Computed values

| Compound | Space group | Theory | Mean distance from Nb to its 3 nearest neighbours [Å] |
|---|---|---|---|
| TaNbN | Cm | r²SCAN | 2.167 |